tetragonal rutile SnO2, point defect In(Sn), net magnetization 2 μB (q = +1), 1 μB (q = 0) by HSE06 + one-dimensional multiphonon theory (remark: from an extrapolated curve; such values missed their lab check badly, and real capture can be far faster) => σ_p(T = 300 K) for direct multiphonon capture of a hole at a defect of charge 0 2.6e-17 cm², σ_p(T = 150 K) for direct multiphonon capture of a hole at a defect of charge 0 1e-18 cm², σ_p(T = 450 K) for direct multiphonon capture of a hole at a defect of charge 0 1e-16 cm², hole capture coefficient C_p at 300 K by direct multiphonon capture, initial charge state 0 2.6e-10 cm³/s, E_a(σ_p) near 300 K, q = 0 before capture 0.10 eV
amorphous ternary oxide containing indium and gallium in a mole ratio of 1 to 1, Ga atom (bonded to 4 O; to 5 O without the defect; 2.36 Å from the defect) at an O vacancy with one H 3.0 Å away (charge +1; as H on metal; the missing O was bonded to 2 In and 2 Ga; the metals nearest to the vacant site are In at 2.2 Å, Ga at 2.4 Å, Ga at 2.4 Å, In at 2.8 Å and Ga at 3.4 Å) by r²SCAN (remark: such values missed their lab check; a learned potential made the glass) => ⁷¹Ga C_Q -17.6 MHz, electric field gradient asymmetry parameter 0.85
hydroxylated (101) face of α-cristobalite SiO2 with 4.9 OH nm⁻² present as single silanols, band of the Si-O stretch of OH bonded to Si (the higher in wavenumber of 2 such; one mode per cell) at the reacting site after the step O-SiMe3* + SiH(NMe2)3 → O-SiH(NMe2)2* + SiMe3(NMe2) (earlier: SiMe3(NMe2) binds at O-H and loses NMe2 as HNMe2), 1.6 nm² surface cell by PBEsol (remark: not checked against measurements; the product may have lower forms; rough, from few k-points) => in-plane infrared intensity I_x + I_y per cell 92 km/mol
In2O3 in the amorphous phase, O atom (bonded to 4 In at 2.14 to 2.39 Å), non-defective cell, melt-quench realization 5 by LAK on r²SCAN geometries (remark: such values missed their lab check; a learned potential made the glass) => C_Q(¹⁷O) 2.23 MHz
Mg on Hf's site near the interface of monoclinic HfO2(001) on amorphous SiO2, 1.2 Å into the monoclinic HfO2 from interface 2, at a site bonded to 7 O, Fermi level at the VBM of monoclinic HfO2, against hcp Mg and hcp Hf by r²SCAN (remark: one site in one model; not checked against measurements) => ΔE_f, charge state 0 7.33 eV, ΔE_f, charge state -1 8.05 eV, ΔE_f, charge state -2 9.17 eV
alpha-Al2O3 (space group R-3c), Y on Al's site next to Zn on Al's site, charge +1, spin 1, about C1 symmetry, nucleus: O with 2 Al at 1.89 to 1.91 Å, 1 Zn at 2.05 Å and 1 Y at 2.12 Å, 2.61 Å from the atom with the most spin by PBEsol on HSE06 geometries (remark: the sign means little, as η is near 1) => ¹⁷O nuclear quadrupole coupling e²Qq/h -3.08 MHz
Ti2AlN (space group P63/mmc, #194), point defect Ir(Ti) by r²SCAN => net Bader charge of iridium -2.10 e, atomic magnetic moment of iridium 0 μB, V_rel -1.5 Å³, shortest Ir-N interatomic distance 2.34 Å, shortest Ir-Al interatomic distance 2.54 Å, shortest Ir-Ti interatomic distance 2.99 Å
antipolar orthorhombic (Pbca) ZrO2 with S on 1.56% of the anion sites, no external stress, supercell composition Zr32O63S by HSE06 on r²SCAN+rVV10 geometries (remark: not checked against measurements) => energy referenced to the polar Pca21 structure -10.4 meV per formula unit
reaction AlH(CH3)2* → Al(CH3)2* + H* on Al-terminated θ-CuAl2(001) precovered with 1.1 iPr-amd per nm², 1.83 nm² cell, iPr-amd: N,N'-diisopropylacetamidinate by optB88-vdW//rev-vdW-DF2 (remark: the same calculation in rev-vdW-DF2 missed its lab check on clean surfaces' barriers) => forward barrier E_a,fwd, referenced to the adsorbed reactant 0.47 eV, reverse activation energy relative to the separately adsorbed products 0.10 eV, transition-state energy relative to the gas-phase reactant -1.17 eV
reaction RhCp(CO)2* → RhCp(CO)* + CO* on Rh(211) by RPBE//rev-vdW-DF2 (remark: the path may not begin at the reactant's pose; it probably has a faster way to split) => transition-state energy relative to the gas-phase reactant -2.45 eV
Ta(110) with 3.3 Cl per nm² on its terrace, etch step *TaOCl2 + *Cl → TaOCl3(g) (the Ta is an adatom, and takes Cl from the terrace), 1.23 nm² cell by transition-state theory on RPBE//r²SCAN+rVV10 (remark: not checked against measurements; the products lie above the transition state) => decimal logarithm of the rate constant for surmounting the barrier (s⁻¹) at T = 25 °C 1.3, decimal logarithm of the rate constant for surmounting the barrier (s⁻¹) at T = 250 °C 6.2, decimal logarithm of the rate constant for surmounting the barrier (s⁻¹) at T = 600 °C 8.7
hexagonal La2O3 (space group P-3m1, #164), N(O)–Zr(La) pair, charge +1, spin 1/2, on the O site with 6 La at a mean 2.73 Å, about C1 symmetry, nucleus: O with 1 Zr at 2.13 Å and 3 La at 2.46 to 2.58 Å, 2.65 Å from the atom with the most spin by DD-PBE0 on HSE06 geometries (remark: this charge is never the stable one) => ¹⁷O Fermi contact term -20.2 MHz, axial component of the ¹⁷O hyperfine tensor, (A∥ − A_iso)/2 -12.5 MHz, ¹⁷O nuclear quadrupole coupling e²Qq/h -1.10 MHz, integrated spin magnetization in the atom's Voronoi volume 0.074 electrons
OH-terminated m-ZrO2(-111) (4.5 bridging OH nm⁻²), N atom (in C4H13HfN2O; bonded to 2 C and Hf) of the adsorbed product of the step O-Hf(NMe2)3* + H2O → O-Hf(NMe2)2(OH)* + HNMe2 (earlier: Hf(NMe2)4 binds at O-H and loses NMe2 as HNMe2), coverage = 0.75/nm2 by r²SCAN on r²SCAN+rVV10 geometries (remark: the product may have lower forms) => ground-state Bader charge of N -1.32 e, Bader atomic charge q(N) in the core-hole final state, hole charge counted -1.21 e, Bader electrons gained by the adsorbate upon core-hole creation (overestimates the charge transfer) 0.21
rutile (TiO2), point defect Cu(Ti), net magnetization 2 μB (q = -1), 1 μB (q = -2) by HISS + one-dimensional multiphonon theory with HSE06 coupling (remark: depends on the cell's size; the host also self-traps holes; other routes probably dominate; such values missed their lab check badly, and real capture can be far faster) => σ_p(T = 300 K) for direct multiphonon capture of a hole at a defect of charge -2 6.4e-18 cm²
amorphous ternary oxide containing indium and gallium in a mole ratio of 1 to 5, O atom (neighbours Ga at 1.82 Å (which has 4 O), Ga at 1.86 Å (5 O), Ga at 2.10 Å (5 O); 2.21 Å from the defect) at an O vacancy (charge +2; the missing O was bonded to 3 Ga; nearest metals Ga at 2.0 Å, Ga at 2.0 Å, Ga at 2.3 Å, Ga at 2.8 Å and Ga at 3.0 Å) by r²SCAN with half a core hole (remark: such values missed their lab check; a learned potential made the glass) => O K-edge absorption onset shift relative to the same atom without the defect -0.69 eV, shift in the center of gravity of the O K-edge absorption relative to the same atom without the defect -0.66 eV
the aqueous oxidation of the Ge-Si bond of GeH2(OH)-SiH3 (a cluster model of SiGe) by H2O2 with NH3, 3 further explicit waters, etchant at 1 mol/L, its parts already together, multistep oxidation by ωB97M-V/SMD//B3LYP-D4 (remark: this method missed its lab check; the change with temperature is unreliable; ωB97M-V's barriers for Ge and SiGe are far above those from measured etch rates) => ΔG‡(80 °C, largest rise from reactants or any earlier minimum) 80.7 kJ/mol, log10 of the per-bond transition state theory rate in s⁻¹ at 80 °C with 1 M preformed etchant complex 0.9
InAlP2:Mg (P-4m2, [Mg] = 3.4×10²⁰ cm⁻³, 3.12% of In sites), ordered alloy, periodically repeated neutral dopants, lattice constants fixed at the undoped r2SCAN values, no SOC by LAK on r²SCAN geometries (remark: not checked against measurements) => Fermi level position below the valence band maximum of the undoped host at the same hole concentration with a jellium background 0.141 eV
clean Ge(001)-2×1, reaction Ge2H6(g) → Ge2H5* + H* (dissociative adsorption; Ge2H5 goes to the Sn atom and H to the Ge atom) at neighbouring atoms of two dimers in one row (bare Ge and bare Sn), 2.56 nm² cell by r²SCAN+rVV10 (remark: not checked against measurements) => E_ads of the unreacted molecule (negative = bound) -0.59 eV, energy of reaction, from isolated reactants to product -1.44 eV
amorphous Si3N4 with 4.3 NH2 and 4.3 NH per nm², etch step (*N)3Si(NH2) + HF(g) + NH3(g) → (*N)2SiF(NH2) + *NH + NH3(g) (HF breaking the Si-N back bond, with NH3 as the proton's relay), at the Si that starts bonded to N at 1.73, N at 1.73, N at 1.79 and N at 1.79 Å, whose 1.79 Å bond breaks, 1.16 nm² cell by HSE06-D3(BJ)//r²SCAN+rVV10 (remark: r2SCAN+rVV10 missed its lab check on barriers; a higher saddle may lie on the way; a lower path may exist; its edge-sharing tetrahedra may be unusually reactive; one patch of a glass that a learned potential made; one site of one small amorphous model; other bonds change too; the product has a lower form; the saddle covers only a later part of the step; the saddle covers only part of the step; the surface is metastable, as it has a lower form) => ΔE‡_rev (from an intermediate) 0.65 eV
TaC (space group Fm-3m, #225), vacancy-mediated Bi diffusion, occupying the C lattice site, associated with a missing C atom by PBEsol on r²SCAN geometries (remark: not checked against measurements; activation energies built on it missed their lab check) => migration barrier in all three dimensions 4.05 eV, maximum saddle-point energy of the dopant-moving jumps, with the lowest dopant–vacancy pair as zero 3.76 eV
adsorbed HCO on Si/Ti-terminated Ti5Si3(0001) by RPBE//rev-vdW-DF2 (remark: the same calculation in rev-vdW-DF2 missed its lab check; the program warned about an electronic state) => ΔE_f (vs. CH4(g), H2O(g), H2(g)) 0.33 eV
2×1-reconstructed Si(100) slab with both atoms of every dimer singly F-terminated, Cl atom (bonded to Si of the surface) of reacted ClF3 (split into Cl (on Si) and 3 × F (on Si)), coverage = 0.85/nm2 by PBEsol ΔSCF on r²SCAN+rVV10 geometries (remark: other products may be lower) => E_B(Cl 2p3/2) (adsorbate-free surface E_vac = 0, calibrated to one experimental line) 205.67 eV
TaN (space group P-62m, #189), point defect B(i), another low-energy site, B kicks out an N and takes its site, B next to 1 N, host N displaced off lattice sites, 0.29 Å from the nearest ideal N site by r²SCAN => ħω_min of the three B normal modes (frozen host) 79 meV, B vibrational energy ħω (middle of three modes, frozen host lattice) 84 meV, energy of the highest of the three local vibrational modes of B in a frozen host lattice 97 meV
adsorbed Al monomer at a type-B step (triangular microfacet) on Au(111) by transition-state theory on RPBE with r²SCAN+rVV10's prefactor (remark: the same calculation in r2SCAN+rVV10 missed its lab check on barriers; the adatom is metastable, as it's lower once it enters or rearranges the surface; only a scale, as the barrier is under 3 kT) => jump rate per path parallel to the step at its foot, 25 °C 3.3e+11 s⁻¹, jump rate per path parallel to the step at its foot, 100 °C 5.4e+11 s⁻¹, jump rate per path parallel to the step at its foot, 250 °C 9.3e+11 s⁻¹, jump rate per path parallel to the step at its foot, 400 °C 1.3e+12 s⁻¹